Computed values

When Si-site C neighboring interstitial K in quartz (SiO2) [P3221] (in its lowest form at each charge) is calculated with r2SCAN meta-GGA (remark: the supercell may bias an open shell's anisotropy; not checked against measurements), the slope of the defect formation energy versus biaxial strain in the (001) plane (tensile positive) for charge state 0 is -187 meV/%, the strain sensitivity of the defect formation energy under [100] uniaxial tensile stress, signed minimum over orientations (q = 0) is -96 meV/% and the strain derivative of the defect formation energy for uniaxial stress along [100] (tensile strain positive), charge state 0, maximum over defect orientations is -62 meV/%.